According to LAK, BeTl2GeTe4 (I-42m) (I-42m order with 33% unlike pairs) (remark: doubtful: it includes the strain energy of another functional's geometry) has an E$_{f}$ of -0.19 eV per atom.

At the PET-MAD-S 1.6 (machine-learned potential) level, Zn$_{3}$Hg$_{3}$CdSe$_{7}$ (R3m, rhombohedral) shows an E$_{f}$ of -0.56 eV per atom.

According to DFT-PBEsol, KBrI$_{6}$ (R$\bar{3}$m, rhombohedral) has a CBM effective mass of 0.21 m_0.

At the AM05 level, IrRbCsCl$_{4}$Br$_{2}$ (I$\bar{4}$m2, tetragonal) (+1.2% biaxial strain parallel to (001)) shows a calculated bandgap energy of 0.00 eV.

At the PBEsol+SOC level, ZnPt$_{4}$Fe (P4/mmm, tetragonal) shows a N(E) within ~0.2 eV of E$_{F}$ of 0.647 states/eV per atom, a maximum site-projected spin moment of 2.878 μ_B and a highest atom-resolved orbital moment m$_{L}$ in absolute value of 0.051 μ_B.

According to DFT-PBEsol, PtLa$_{4}$O$_{8}$ (Cmmm, orthorhombic) has an E$_{f}$ of -2.74 eV per atom.

According to rVV10, RbPaF6 (Cmme) (at 7.5 GPa) has a calculated bandgap energy of 3.75 eV.

At the DFT-PBEsol level, ScZnCuSe$_{3}$ (Cm, monoclinic) shows a calculated lowest direct bandgap of 0.891 eV.

At the DFT-HSE06 level, Ni$_{4}$CuCo$_{3}$ (Cm, monoclinic) shows a calculated bandgap energy of 0.00 eV.

According to SevenNet-0 (machine-learned potential), GaAu$_{4}$Ca$_{5}$ (P4/mmm, tetragonal) has a mean atomic volume of 24.5 Å³ per atom.

According to DFT-PBEsol, AlFeMnMo (F$\bar{4}$3m, cubic) has a calculated bandgap energy of 0.00 eV.

According to SevenNet-l3i5 (machine-learned potential), Zn$_{2}$Hg$_{2}$CdTe$_{5}$ (R3m, rhombohedral) has a softest optical mode frequency at q = 0 (negative if unstable) of 11.67 1/cm.

At the DFT-r2SCAN level, Ba3Ga3Si2SbO14 (P321) shows a calculated bandgap energy of 4.22 eV.

According to DFT-r2SCAN, PdNi3GeSi3 (R3) (-2% uniaxial strain along [11-20]) has a N(E) within ~0.2 eV of E$_{F}$ of 0.332 states/eV per atom, a strain energy E$_{s}$ of 1.692 meV per atom and a uniaxial stress σ (positive in tension) of -2.203 GPa.

At the RPA@r²SCAN level, Al$_{3}$Cu$_{2}$Y (P6/mmm, hexagonal) (remark: doubtful: it includes the strain energy of another functional's geometry) shows an E$_{f}$ of -0.46 eV per atom.

According to DFT-PBEsol, SrMgAuSi2 (I-4m2) has a N(E) within ~0.2 eV of E$_{F}$ of 0.238 states/eV per atom, a Voigt–Reuss–Hill shear modulus of 51.36 GPa, an aggregate Young's modulus Y (VRH) of 125.7 GPa, a single-crystal elastic constant C11 of 134.7 GPa, a single-crystal elastic constant C12 of 36.56 GPa and a single-crystal elastic constant C13 of 47.60 GPa.

At the vdW-DF3-opt1 level, TiCs$_{2}$ClBr$_{5}$ (I4mm, tetragonal) (remark: doubtful) shows a direction-averaged hole mass m$_{h}$ (harmonic mean) of 1.295 m_0.

According to MACE-MPA-0 (machine-learned potential), Pd$_{5}$Ru (C2/m, monoclinic) (-0.8% axial strain in the [100] direction) has a strain energy E$_{s}$ of 0.534 meV per atom and a uniaxial stress σ (positive in tension) of -1.416 GPa.

At the PET-OMAD-S (machine-learned potential) level, TiSnS$_{3}$Te (P3m1, trigonal) (remark: doubtful: it includes the strain energy of another functional's geometry) shows an E$_{f}$ of -0.72 eV per atom.

At the MACE-MPA-0 (machine-learned potential) level, YCa$_{2}$Se$_{3}$ (P$\bar{3}$m1, trigonal) shows a single-crystal elastic constant C44 of 46.65 GPa, a Poisson's ratio ν$_{H}$ in the Hill approximation of 0.234, an aggregate compressional wave velocity V$_{P}$ of 4.865 km/s, a transverse elastic wave velocity in the polycrystal of 2.867 km/s and an elastic Debye temperature θ$_{D}$ of 321.6 K.

According to AM05, Ca2PI (P3m1) has an E$_{f}$ of -1.37 eV per atom.

According to DFT-HSE06, In$_{2}$NaAgTe$_{4}$ (I$\bar{4}$2m, tetragonal) has a mean atomic volume of 36.1 Å³ per atom.

At the WC level, Ba$_{2}$NaO$_{6}$Br (Fm$\bar{3}$m, cubic) (remark: doubtful: it includes the strain energy of another functional's geometry) shows an E$_{f}$ of -1.48 eV per atom.

At the SCAN0 level, COTe (R3m, rhombohedral) (-1% axial strain in the [11$\bar{2}$0] direction) shows a calculated lowest direct bandgap of 4.999 eV.